Computed values

1. Li₅ScCl₈ (space group Cmmm, No. 65): r²SCAN shifted to the HSE06 gap real part of the refractive index for E ∥ a at 589 nm 1.75, RI at 589 nm (along b) 1.74, nc(589 nm) 1.76
2. RbMgPuCl₆ (space group P3̄1c, No. 163): r²SCAN+rVV10 shifted to the HSE06 gap ordinary index no at 589 nm (E ⊥ c) 1.62, nc(589 nm) 1.59
3. Rb3YSc2Se6 (space group C2/m): r²SCAN+rVV10 shifted to the HSE06 gap refractive index at 589 nm normal to the ab plane 2.39, RI at 589 nm (along b) 2.58, real part of the refractive index for E ∥ a at 589 nm 2.58
4. CsKPbO3 (space group Cmcm): r²SCAN shifted to the HSE06 gap real part of the refractive index for E ∥ a at 589 nm 1.91, RI at 589 nm (along b) 1.95, nc(589 nm) 2.00
5. FrAuSe₂ (space group P4/mbm, No. 127): r²SCAN+rVV10 shifted to the HSE06 gap ordinary index no at 589 nm (E ⊥ c) 2.63, nc(589 nm) 4.16
6. LiBaCrF₆ (space group P2₁/c, No. 14): r²SCAN+U shifted to the HSE06 gap RI at 589 nm (along b) 1.52, index of refraction at 19° to the a-axis for a wavelength of 589 nm 1.52, index of refraction at 589 nm for light polarized 18° from the c-axis 1.53
7. Ca₈AuSb₅ (space group I4̄, No. 82): r²SCAN+rVV10 shifted to the HSE06 gap ordinary index no at 589 nm (E ⊥ c) 3.86, nc(589 nm) 3.30
8. Bi₄V₂O₁₁ (space group P1, No. 1): r²SCAN shifted to the HSE06 gap+SOC index of refraction at 589 nm for light polarized 23° from the c-axis 2.18, index of refraction at 589 nm along a principal axis tilted 20° from b 2.20, index of refraction at 35° to the a-axis for a wavelength of 589 nm 2.28